First-principles data

transition-state theory on r2SCAN+rVV10 (no better than guessing on published processes) predicts that the initial uptake of tricarbonyl(trimethylenemethane)ruthenium after the inhibitor butanal (100 Pa; a full layer wherever it stays) on bare Mo(110) surface relative to amorphous SiO2 with 4.1 OH nm⁻² (p_precursor = 10 Pa) (remark: this method missed its lab check on sticking probabilities; first steps on ideal surfaces, not a film's selectivity; one patch of a glass that a learned potential made; the reference surface relaxed to a lower form; the slab has a lower form; this approach missed its lab check on selectivity; uptake on Mo(110) may be too high) has a log10 of the relative uptake rate on Mo(110) versus SiO2 at 150 °C of -31.0.